1. amorphous SiO2 with 4.1 OH per nm², bis(ethylcyclopentadienyl)ruthenium adsorbed on a full inhibitor layer of butyltrihydroxysilane (bound by Si(nBu)(OH)3 + H* → SiC4H11O2* + H2O; 2.8 per nm²), 1.45 nm² cell, gas at 10 Pa: transition-state theory on rev-vdW-DF2//r²SCAN+rVV10 (remark: not checked against measurements; one patch of a glass that a learned potential made; the slab has a lower form; with estimated vibrations) log10(θ) at adsorption-desorption equilibrium for the intact molecule, 250 °C, reactions ignored -7.8
2. amorphous Si3N4 with 4.3 NH2 and 4.3 NH per nm², H2 adsorbed on a full inhibitor layer of CF3COOH (bound by CF3COOH + NH2* → C2O2F3* + NH3; 3.4 per nm²), 1.16 nm² cell, gas at 10 Pa: transition-state theory on ωB97M-V//r²SCAN+rVV10 (remark: r2SCAN+rVV10 missed its lab check on layers' densities and losses; one patch of a glass that a learned potential made; the slab has a lower form) log10(θ) at adsorption-desorption equilibrium for the intact molecule, 250 °C, reactions ignored -7.1